monoclinic ZrO2 in P21/c, Nb on Zr's site next to interstitial H, charge +1, spin 1/2, about C1 symmetry, nucleus: Zr with 7 O at 2.05 to 2.28 Å, 3.43 Å from the atom with the most spin by HSE06 (remark: hardly checked against measurements for such a metal; the isotropic part is numerically unsure by about 3 MHz; the isotropic part lacks core polarization) => isotropic hyperfine parameter a for zirconium-91 -5.30 MHz